Mo(110)-(2×1)-O (θ = 1/2, 3-fold hollow sites), surface Mo atom (bonded to O and 10 Mo, and to N of the adsorbate; 1.0 Å below the adsorbate-free surface's top heavy atom) beside intact adsorbed SiMe2(NMe2)2, surface coverage 0.89 nm⁻² | r2SCAN ΔSCF on r2SCAN+rVV10 geometries (remark: its lab check passed, but had no case like this) | Mo 3d5/2 BE (vs. E$_{F}$, one-point calibration to experiment): 228.11 eV | ΔBE(Mo 3d5/2) vs. the substrate peak: 0.21 eV | initial-state term of ΔE$_{B}$(Mo 3d5/2) relative to the substrate line: 0.38 eV | core-hole screening contribution to the Mo 3d5/2 BE shift relative to the substrate signal: -0.17 eV